Calculated properties

HSE06 on r2SCAN geometries gives an O atom (neighbours Ga at 1.91 Å (which has 5 O), Ga at 1.91 Å (5 O), In at 2.20 Å (5 O); 3.59 Å from the defect) at an O vacancy holding one H (charge -1; as H on metal; the missing O was bonded to 2 In and 1 Ga; nearest metals Zn at 1.5 Å, In at 1.9 Å, Zn at 2.1 Å, Zn at 2.6 Å and Ga at 3.0 Å) in a-InGaZnO$_{4}$ model prepared by cooling at 270 K/ps (remark: such values missed their lab check; a learned potential made the glass; metals trap two of the electrons, and in HSE06 such forms are almost never as stable as charge +1; includes a lasting rearrangement of the glass) a quadrupole coupling C_Q of ¹⁷O of 3.36 MHz and a field-gradient asymmetry η of 0.70.
DFT-r2SCAN gives an O atom (bonded to 2 In, 1 Ga and 1 Zn; 3.78 Å from the defect) at interstitial H (charge -1; as a hydroxyl; nearest metals Zn at 2.3 Å, Ga at 2.4 Å, Ga at 2.4 Å, In at 2.8 Å and In at 2.9 Å) in amorphous In-Ga-Zn oxide (In:Ga:Zn = 2:2:1) (remark: such values missed their lab check; a learned potential made the glass; it may ionize in a larger cell; metals trap two of the electrons, and in HSE06 such forms are almost never as stable as charge +1) a quadrupole coupling C_Q of ¹⁷O of -2.45 MHz and a field-gradient asymmetry η of 0.76.
HSE06 on r2SCAN geometries gives an O atom (bonded to 4 In; 2.62 Å from the defect) at interstitial H (charge -1; as H on metal; nearest metals In at 1.9 Å, In at 2.0 Å, In at 2.8 Å, In at 2.8 Å and In at 3.1 Å) in a-In$_{2}$O$_{3}$ (remark: such values missed their lab check; a learned potential made the glass; usually not the lowest form at this charge; includes a lasting rearrangement of the glass) a quadrupole coupling C_Q of ¹⁷O of -2.36 MHz.
DFT-r2SCAN predicts that an O atom (bonded to 3 Ga; to 1 In and 3 Ga without the defect; 3.89 Å from the defect) at interstitial H (charge -1; as a hydroxyl; nearest metals Ga at 2.3 Å, Ga at 2.5 Å, In at 2.7 Å, Ga at 2.9 Å and In at 3.1 Å) in non-crystalline In-Ga oxide of metal composition In:Ga = 1:2 (remark: such values missed their lab check; a learned potential made the glass; metals trap two of the electrons, and in HSE06 such forms are almost never as stable as charge +1) has a quadrupole coupling C_Q of ¹⁷O of 6.09 MHz and a field-gradient asymmetry η of 0.31.